Calculated properties

According to r²SCAN, intermetallic Y2Pd2Sn (C2/c) has a zz component of the Sn electric-field-gradient tensor in its principal axis system of -1.26 ×10²¹ V/m² and a Sn quadrupolar asymmetry parameter ηQ of 0.88.

According to r²SCAN, scheelite-type MoPbO4 has a zz component of the O electric-field-gradient tensor in its principal axis system of 2.58 ×10²¹ V/m², an O quadrupolar asymmetry parameter ηQ of 0.93, an O quadrupolar coupling constant CQ (absolute value) of 1.60 MHz and a highest O NQR frequency of 0.428 MHz.

At the r²SCAN level, RaSiH6 (R-3m) shows a zz component of the Ra electric-field-gradient tensor in its principal axis system of -2.19 ×10²¹ V/m², a Ra quadrupolar asymmetry parameter ηQ of 0.00, a zz component of the Si electric-field-gradient tensor in its principal axis system of -0.99 ×10²¹ V/m², a Si quadrupolar asymmetry parameter ηQ of 0.00, a zz component of the H electric-field-gradient tensor in its principal axis system of 0.99 ×10²¹ V/m² and a H quadrupolar asymmetry parameter ηQ of 0.23.

According to r²SCAN+U, GdAg2FeO4 (P-3m1) has a zz component of the Ag electric-field-gradient tensor in its principal axis system of -19.6 ×10²¹ V/m², an Ag quadrupolar asymmetry parameter ηQ of 0.01, a zz component of the Gd electric-field-gradient tensor in its principal axis system of 7.79 ×10²¹ V/m², a Gd quadrupolar asymmetry parameter ηQ of 0.07, a Gd quadrupolar coupling constant CQ (absolute value) of 239 MHz and a highest Gd NQR frequency of 120 MHz.